MnPSe₄ (P1̄, no. 2) by r2SCAN+SOC → net magnetic moment μ 0.40 μB/atom
Sc3Si5 (P-62m) by HSE06 hybrid DFT → atomic volume 16.6 A^3/atom